| Compound | Space group | System | Functional | Remark | Result |
|---|---|---|---|---|---|
| ScCu₂Si₂ | I4/mmm | - | SG4 | - | DOS near E_F (about ±0.4 eV) 0.247 states/eV per atom |
| HgC₄N₂H₄Br₂ | C2/m | neutral C_{N} defect, 26-atom cell, from the pure elements | r²SCAN+D3(BJ) | - | ΔE_f 1.8 eV |
| YLuSc₂O₆ | R3 | neutral V_{Lu} defect, 40-atom cell, from the pure elements | PBEsol | - | ΔE_f 13.4 eV |
| (110) CaSbO₄ surface | P1̄ | 11.4 Å film | TASK | - | VBM depth below vacuum 6.3 eV |
| La3NTeSe | P21/m | (010) surface, 8.4 Å film | r2SCAN | - | surface energy per unit area 0.9 J m-2 |
| Fe₃In | P6₃/mmc | neutral Fe_{In} defect, 24-atom cell | r2SCAN | - | DOS near E_F (about ±0.4 eV) 0.624 states/eV per atom; DOS spin polarization near E_F -49.01 %; net μ_spin per cell 51.6 μB; largest local magnetic moment (spin contribution) 3.053 μB |
| La₂Pd₆Al | - | slab model of the (101̄0) surface, about 10 Å thick (on the ordered crystal's own axes) | r2SCAN | - | workfunction 3.3 eV |
| Rb2LiCrI6 | - | (10-10) film, about 14 Å thick (on the ordered crystal's own axes), with Br for the outermost I | HSE03 | - | largest local magnetic moment (spin contribution) 3.118 μB |
| La₂SbSe | P4/mmm | neutral V_{La} defect (next to 2 Sb and 4 Se), 32-atom cell, from the pure elements | r²SCAN-L | doubtful: it includes the strain energy of another functional's geometry | ΔE_f 2.6 eV |
| CsHg2GaSe4 | I222 | (001) surface, 13.7 Å film | MS0 | - | VBM depth below vacuum 5.8 eV |
| In₂Ga₂NAs₃ | Pmm2 | - | HSE06 | - | DOS near E_F (about ±0.4 eV) 0.028 states/eV per atom |
| paramontroseite vanadium dioxide | Pnma | Zr_{V} defect, 1 in 8 | HSE03 | - | net μ_spin per cell 7 μB |
| (100) sodium iodate surface | Pnma | 9.6 Å film | HSEsol | - | electron affinity χ 2.9 eV |
| La₉In₃C₂ | P3̄m1 | neutral V_{C} defect, 28-atom cell, from the pure elements | PET-OMAD-S (machine-learned potential) | - | ΔE_f 0.4 eV |
| YbCu2Si2 | I4/mmm | (100) surface, 3.9 Å film | v2-sregTM | doubtful | DOS near E_F (about ±0.2 eV) 0.589 states/eV per atom |
| Sc₇WSi₁₆ | P1̄ | close pair | r²SCAN+SOC | - | DOS near E_F (about ±0.4 eV) 0.301 states/eV per atom |